{"compound": "B2 Ba2 Mg1 O6", "space_group": "R-3m", "method": "r2SCAN+rVV10", "shear modulus [GPa]": 32, "Young's modulus [GPa]": 86}
{"compound": "scheelite-type BaWO4", "space_group": "I41/a", "method": "r2SCAN", "shear modulus [GPa]": 26, "Young's modulus [GPa]": 69}
{"compound": "Dy1 Ir1 Sn1", "space_group": "P-62m", "method": "r2SCAN", "shear modulus [GPa]": 46, "Young's modulus [GPa]": 123}
{"compound": "UPdGa5", "space_group": "P4/mmm", "method": "r2SCAN", "shear modulus [GPa]": 59.5, "Young's modulus [GPa]": 149}
{"compound": "γ-caesium lead iodide", "method": "r2SCAN+rVV10", "shear modulus [GPa]": 7, "Young's modulus [GPa]": 17}
{"compound": "Ni2Bi2Sb", "space_group": "P63/mmc", "method": "r2SCAN", "shear modulus [GPa]": 24, "Young's modulus [GPa]": 63}
{"compound": "Al3 F12 K2 Li1", "space_group": "R-3m", "method": "r2SCAN", "shear modulus [GPa]": 24, "Young's modulus [GPa]": 62}
{"compound": "KSnI3", "space_group": "Pnma", "method": "r2SCAN", "shear modulus [GPa]": 6, "Young's modulus [GPa]": 17}